Calculated properties

Within LAK ΔSCF on r²SCAN geometries, the metal atom (of those within 4 Å) whose 1s level changes most at an O vacancy (charge +2) in InGaZnO<sub>4</sub> (amorphous, low density, 5.24 g/cm³) (remark: not checked against measurements; a learned potential made the glass; some sites aren't minima in HSE06; most sites include a lasting rearrangement of the glass) is found to have a scatter (1σ) of the core-level Zn 2p binding-energy shift (over 21 sites where that is Zn) of 0.52 eV.

Within RPBE//rev-vdW-DF2, the reaction CH3OH* → CH2OH* + H* on Mo(321) precovered with 9.0 CO per nm² (1.11 nm² cell) (remark: the layer has a lower arrangement that the search missed; the search may have missed a lower arrangement of the layer; any barrier to entering the layer is left out) is found to have an energy of the transition state relative to the gas-phase reactant of 1.55 eV.

Within HSE06 hybrid DFT, Co on Ti's site in tetragonal SrTiO3 [I4/mcm] (charge 0, spin 1/2, about C1 symmetry, nucleus: O with 1 Ti at 1.93 Å, 1 Co at 1.94 Å and 4 Sr at 2.66 to 2.78 Å, 1.94 Å from the atom with the most spin) (remark: some of the distortion may be the host's own) is found to have an isotropic ¹⁷O hyperfine coupling a of -3.35 MHz, an axial ¹⁷O hyperfine coupling b (A∥ = a + 2b) of -4.88 MHz, a quadrupole coupling eQVzz/h of ¹⁷O of -5.13 MHz, a field-gradient asymmetry η of 0.14, a net spin on the atom (in its Voronoi cell) of 0.005 electrons and a net p spin on the atom (in its PAW sphere) of 0.002 electrons.

Within r²SCAN+rVV10, the reaction SiH2(g) + NH2* → NH(SiH3)* (insertion in a surface bond) at a surface In atom on otherwise H-covered InN(0001) (H on three top atoms in four, a neighbouring In bears H, 1.30 nm² cell) (remark: the surface rearranged as it relaxed) is found to have a Si-N distance at the transition state (a bond that the reaction forms) of 1.82 Å, a Si-H distance at the transition state (a bond that the reaction forms) of 1.58 Å, a N-H distance at the transition state (a bond that the reaction breaks) of 1.47 Å and a lower bound on the transition state's imaginary frequency of 1526 cm-1.

Within r²SCAN molecular dynamics, the recoil ejection of OH from the surface of α-cristobalite SiO<sub>2</sub>(101) slab with F coverage 4.9 nm⁻² and 0.6 nm⁻² of additional HF (recoil: 8.219 eV to whole OH, direction: outward normal, surface attachment: 1 O-Si bond, depth of group's O below highest atom: 0.61 Å, cell: 1.63 nm², temperature: 0 K, one trajectory) is found to have a force pulling the OH back (at 5.74 fs) of 4.41 eV/Å, a force pulling the OH back (at 12.31 fs) of 4.44 eV/Å, a force pulling the OH back (at 20.28 fs) of 3.53 eV/Å, a force pulling the OH back (at 31.49 fs) of 1.88 eV/Å, a force pulling the OH back (at 47.81 fs) of 0.61 eV/Å and a force pulling the OH back (at 70.31 fs) of 0.22 eV/Å.

Within HISS, interstitial O atom in the vicinity of the a-Al<sub>2</sub>O<sub>3</sub>/a-InGaZnO<sub>4</sub> interface (1.5 Å into the amorphous InGaZnO4 from interface 2, bonded to 1 In + 2 O at charge +2, bonded to 1 Al + 1 Ga + 1 In + 1 Zn at charge -2) (remark: one site in one model; not converged with the cell's size; the same calculation in HSE06 missed its lab check) is found to have an effective correlation energy U (charge +1) of 1.00 eV.

The band of the rock of CH3 bonded to C (mixed with the skeletal bend at C bonded to two C and O; the higher in wavenumber of 2 such; 8 modes per cell) at the reacting site after the step Cu(acac)2 → Cu(acac)* + acac* on clean Ru(0001) (1.0 nm² surface cell) was studied in r²SCAN+rVV10 (remark: such values missed their lab check in r2SCAN+rVV10; the product may have lower forms), where its harmonic wavenumber of the band's lowest mode equals 969 cm-1 and its harmonic wavenumber of the band's highest mode equals 1019 cm-1.

An O atom (bonded to 1 Ga and 2 Zn; to 2 Ga and 1 Zn without the defect; 3.60 Å from the defect) at interstitial H (charge -1; as a hydroxyl; nearest metals Ga at 2.3 Å, Ga at 2.5 Å, Ga at 2.5 Å, Zn at 3.0 Å and Zn at 3.5 Å) in amorphous Ga-Zn oxide (Ga:Zn = 1:2) was studied in LAK on r²SCAN geometries (remark: such values missed their lab check; a learned potential made the glass; metals trap two of the electrons, and in HSE06 such forms are almost never as stable as charge +1), where its quadrupole coupling C_Q of ¹⁷O equals 3.31 MHz.

an isolated Ge atom adsorbed on a bare, distorted cubic TaN(100) slab was studied in rev-vdW-DF2 (remark: a soft, vacancy-free slab, unlike the real crystal), where its distance to the nearest N atom (at the easiest hop's saddle) equals 2.67 Å, its height above the clean surface's outermost atom (at the easiest hop's saddle) equals 1.75 Å, its Bader charge (at the easiest hop's saddle) equals -0.13 e and its magnitude of its Hirshfeld spin moment (at the easiest hop's saddle) equals 0.00 μB.

Within harmonic transition-state theory on rev-vdW-DF2, the dissociation step *W(C<sub>2</sub>H<sub>5</sub>)F → *WF + *C<sub>2</sub>H<sub>5</sub> on the (110) facet of W (remark: this method missed its lab check on barriers) is found to have a log10 of the forward rate constant in s⁻¹ (200 °C) of 5.0, a log10 of the forward rate constant in s⁻¹ (300 °C) of 6.4, a log10 of the forward rate constant in s⁻¹ (400 °C) of 7.4 and a log10 of the backward rate constant in s⁻¹ (300 °C, per site at unit coverages) of 6.1.

AlClI2 adsorbed on Al/Cu-terminated θ-CuAl2(101) was studied in rev-vdW-DF2 (remark: this method missed its lab check on binding energies; some starts fell apart, so it may be short-lived), where its harmonic free energy of adsorption at 10 Pa (200 °C) equals -0.55 eV, its harmonic free energy of adsorption at 10 Pa (300 °C) equals -0.29 eV and its harmonic free energy of adsorption at 10 Pa (400 °C) equals -0.04 eV.

Within r2SCAN meta-GGA, an In atom (neighbours O at 1.98, 1.99, 2.08 and 2.10 Å; nearest metal In at 3.20 Å; 5.45 Å from the defect) at an O vacancy holding one H (charge 0; as H on metal; the missing O was bonded to 2 In and 1 Ga; nearest metals Ga at 2.1 Å, In at 2.4 Å, In at 2.8 Å, In at 3.2 Å and In at 3.5 Å) in amorphous In-Ga-Zn-O (In:Ga:Zn = 10:1:1) (remark: not checked against measurements; a learned potential made the glass; it may ionize in a larger cell; this method's Ga and In couplings were 30 to 70% too small in two measured radicals; the isotropic part lacks core polarization; this form is never the stable one in HSE06) is found to have an isotropic ¹¹⁵In hyperfine coupling of 107 MHz, a principal ¹¹⁵In hyperfine value (smallest in size) of 105 MHz, a principal ¹¹⁵In hyperfine value (middle in size) of 106 MHz and a principal ¹¹⁵In hyperfine value (largest in size) of 111 MHz.

Within HSE06 on r²SCAN geometries, the recoil ejection of HfCl from the surface of reconstruction of clean monoclinic HfO<sub>2</sub>(001) in which 2 Cl were then put in place of O at 2.8 per nm² (Hf at z<sub>top</sub> − 2.27 Å (z<sub>top</sub> = highest atom), HfCl kicked as one unit along the outward normal, bonded to the surface via 3 Hf-O and 1 Hf-Cl, A = 1.06 nm², T = 0 K) (remark: not checked against measurements) is found to have a frozen-atom removal energy (to take neutral HfCl far away with every atom frozen) of 18.37 eV.

Within HSE06 ΔSCF on r²SCAN+rVV10 geometries, a C atom (bonded to 3 H and Si; one of 3 alike) of intact adsorbed SiMe3(OMe) on amorphous Al<sub>2</sub>O<sub>3</sub> surface at a coverage of 7.2 OH per nm² (surface coverage 0.90 nm⁻²) (remark: not checked against measurements; one small patch, and a learned potential made the glass; the surface is metastable, as it has a lower form) is found to have a core-level C 1s binding-energy shift (relative to C bonded to 3 H and Si in gaseous SiMe3(OMe)) of 0.07 eV.

An O atom (bonded to 3 Ga; 3.01 Å from the defect) at an O vacancy holding two H (charge +2; as one H on metal and a hydroxyl; the missing O was bonded to 1 In and 2 Ga; nearest metals Ga at 1.9 Å, In at 2.2 Å, Ga at 2.5 Å, Ga at 2.8 Å and Ga at 3.6 Å) in amorphous indium gallium oxide with an atomic In:Ga ratio of 1:2 was studied in HSE06 on r²SCAN geometries (remark: such values missed their lab check; a learned potential made the glass), where its quadrupole coupling C_Q of ¹⁷O equals 6.04 MHz.

An added P atom (bonded to 1 O at 1.69 Å and 2 Ge at 2.40 to 2.44 Å; 0.3 Å into the Ge from the interface) at a Ge dangling bond (backed by two Ge and one O) with P in place of the Ge (charge 0; 0.3 Å into the Ge from the interface) in a stack of HfO<sub>2</sub> film on the Ge(001) substrate was studied in r²SCAN ΔSCF on HSE06 geometries (remark: atoms' shifts narrowly missed their lab check; one small model of the interface; includes a wider rearrangement of the stack), where its core-level P 2p3/2 binding energy (from the valence band maximum of Ge, calibrated to one measured line) equals 130.18 eV.

Within r2SCAN meta-GGA, Zn<sub>2</sub>SnO<sub>4</sub> (P<sub>4122</sub>) containing 7.7×10²⁰ cm⁻³ substitutional Ga on Zn sites (3.12% site fraction) (uncharged dopants in a regular array, each next to 6 oxygen atoms, r2SCAN lattice as before doping, point symmetry 2 at the dopant, SOC ignored) (remark: not checked against measurements; another form is close in energy, and other methods may prefer it) is found to have a band velocity relative to the undoped band's (corrected for the array's band folding, at the Fermi surface) of 1, a spectral weight kept by the unfolded band (at the Fermi surface) of 99 %, a share of the band on Ga (at the Fermi surface) of 1.1 % and a share of the band on the replaced atom before doping (at the Fermi surface) of 0.6 %.

SiGe oxide etching by acid hydrolysis with H<sub>3</sub>O⁺(aq) (cluster GeF<sub>3</sub>-OSiH<sub>3</sub>, Ge-O bond broken) (associative alternative to the lowest reaction path identified, at 1 M etchant with 3 more explicit waters) was studied in ωB97M-V/C-PCM//B3LYP-D4 (remark: this method missed its lab check; rough, as a constrained structure stands in for a saddle; the vibrations don't confirm a saddle), where its Gibbs energy barrier at 25 °C (largest rise from the reactants or any minimum reached first) equals 61.8 kJ/mol.

Within DD-PBE0 on HSE06 geometries, a defect pair of magnesium replacing aluminum and zinc replacing aluminum in wurtzite AlN (charge 0, spin 1, about Cs symmetry, nucleus: N with 3 Al at 1.92 to 1.93 Å and 1 Zn at 2.13 Å, 3.36 Å from the atom with the most spin) is found to have an isotropic ¹⁴N hyperfine coupling a of 7.23 MHz, an axial ¹⁴N hyperfine coupling b (A∥ = a + 2b) of 13.8 MHz, a quadrupole coupling eQVzz/h of ¹⁴N of 5.34 MHz and a net spin on the atom (in its Voronoi cell) of 0.585 electrons.

Within r²SCAN+rVV10, CO adsorbed on GaN(10-10), with one OH on each top Ga and one H on each top N (coverage 1.01 per nm², intact) (remark: not checked against measurements; at best metastable, as a reacted form is lower in r2SCAN+rVV10) is found to have an adsorption energy (negative if bound) of -0.22 eV.

Within HSE06 on r²SCAN geometries, Ge-doped AlAs (F-43m, 6.25% of As sites substituted, 1.4×10²¹ cm⁻³) (periodic charge-neutral doping, pristine r2SCAN lattice constants, SOC not included) (remark: this method missed its lab check; the mass is rough, as the band is strongly mixed) is found to have an optical effective mass of the holes of 0.526 m_e and a unscreened plasma energy of 1.89 eV.

A defect pair of gallium replacing silicon and interstitial hydrogen in 4H-SiC [No. 186] (4H polytype, charge 0, on the Si site with 4 C at 1.89 to 1.90 Å, atom: Ga with 1 H at 1.70 Å and 4 C at 1.92 to 2.45 Å, part of the defect) was studied in HSE06 ΔSCF on r²SCAN geometries (remark: such values missed their lab check, which had only other elements), where its core-level Ga 2p binding-energy shift (relative to Ga on Si's site at charge -1) equals 1.33 eV.

AlH(CH3) adsorbed on Al-terminated Al3Ta(110) precovered with 8.6 CH3O per nm² (1.4 nm² cell) was studied in rev-vdW-DF2 (remark: the surface itself rearranges; the layer rearranges into a lower form than its reference; an adsorbed state may be short-lived; the layer has a lower arrangement that the search missed), where its shortest bond from adsorbate Al to surface Al equals 2.64 Å, its shortest bond from adsorbate Al to surface Ta equals 2.64 Å, its shortest bond from adsorbate H to surface Al equals 1.69 Å, its Al-C bond length within the adsorbate equals 2.02 Å, its C-H bond length within the adsorbate equals 1.10 Å and its Al-H bond length within the adsorbate equals 1.95 Å.

A defect pair of a substitutional gallium atom and a substitutional sulfur atom in diamond cubic Si [No. 227] (total magnetization (μB): 0 for q = +1, 1 for q = 0) was studied in HSE06 hybrid DFT (remark: such values missed their lab check), where its emission width at 0 K (electron capture at charge +1) equals 0.06 eV and its emission width at 0 K (hole capture at charge 0) equals 0.07 eV.

Rh on N's site in Ti2AlN [P63/mmc] was studied in PBEsol on r²SCAN geometries (remark: not checked against measurements), where its solution energy (against bulk Rh and N2) equals 7.50 eV.

Within transition-state theory on r²SCAN+rVV10, Ni/Cu(111) (single adatom, B step, triangular microfacet) (remark: this method missed its lab check on barriers) is found to have a rate per path of hopping along the step's foot (25 °C) of 5.3e+06 s⁻¹, a rate per path of hopping along the step's foot (100 °C) of 7.3e+07 s⁻¹, a rate per path of hopping along the step's foot (250 °C) of 1.5e+09 s⁻¹ and a rate per path of hopping along the step's foot (400 °C) of 7.8e+09 s⁻¹.

a PtSSe (S-Pt-Se from the bottom) on PtSe<sub>2</sub> bilayer midway between AbC AbC and AbC BcA stacking (anion positions in capital letters, lowest plane first, strained to remove the lattice mismatch) was studied in DFT-LDA (remark: not checked against measurements), where its energy relative to AbC AbC stacking equals 123.00 meV per unit cell, its interlayer spacing between the facing atomic planes equals 2.798 Å and its electrostatic potential step (vacuum above minus below) equals 439.5 mV.

the decomposition of chemisorbed or physisorbed CH<sub>3</sub>N to surface-bound CH<sub>2</sub>N and H on Co/Si-terminated CoSi<sub>2</sub>(110) was studied in rev-vdW-DF2 (remark: this method missed its lab check), where its activation barrier from the adsorbed reactant equals 1.23 eV.

gaseous GaMe2(OAc) (name: (acetato)dimethylgallium) was studied in G0W0@ωB97X-D3(BJ)//ωB97X-D3(BJ) (remark: not checked against measurements), where its binding energy of occupied level 14 (counted from the highest, with levels of like energy grouped) equals 25.7 eV, its binding energy of occupied level 15 (counted from the highest, with levels of like energy grouped) equals 30.4 eV and its binding energy of occupied level 16 (counted from the highest, with levels of like energy grouped) equals 33.6 eV.

Antimony diffusing by the vacancy mechanism in hexagonal Re [No. 194] (substitutional on the Re site, paired with V_Re) was studied in r2SCAN meta-GGA, where its Bader charge of Sb (at the transition state) equals 0.08 e, its magnetic moment of Sb (at the transition state) equals 0 μB, its relaxation volume (at the transition state) equals 2.0 Å³ and its shortest Sb-Re distance (at the transition state) equals 2.75 Å.

Within r²SCAN+rVV10, an MFM capacitor at 0 V (ferroelectric: tetragonal P4mm BaTiO<sub>3</sub> (001), both electrodes: Al (001)) (16 cation planes thick, ending in TiO2 below and BaO above, fcc Al strained to fit the film, started as one domain, polarized away from the top interface, planes counted from the interface that the polarization points away from) (remark: not checked against measurements; an electrode reconstructed) is found to have a mean cation Bader charge in cation plane 7 of 1.56 e, a mean cation Bader charge in cation plane 8 of 2.28 e, a mean cation Bader charge in cation plane 9 of 1.56 e, a mean cation Bader charge in cation plane 10 of 2.28 e, a mean cation Bader charge in cation plane 11 of 1.56 e and a mean cation Bader charge in cation plane 12 of 2.27 e.

Within TASK on r²SCAN+rVV10 geometries, an MFM capacitor at V = 0 (film: Pca21 Hf<sub>0.5</sub>Zr<sub>0.5</sub>O<sub>2</sub> (001), both electrodes: Mo (110)) (8 cation planes thick, ordered alloy, bcc Mo strained to fit the film, abrupt single-domain model, polarization counted from cubic fluorite, with Zr in place of all the outermost cations at its top interface, polarized toward the top interface) (remark: the same calculation in HSE06 missed its lab check) is found to have an electron barrier (interface that the polarization points away from) of 1.98 eV, an electron barrier (interface that the polarization points toward) of 2.54 eV, a hole barrier (interface that the polarization points away from) of 3.37 eV and a hole barrier (interface that the polarization points toward) of 2.81 eV.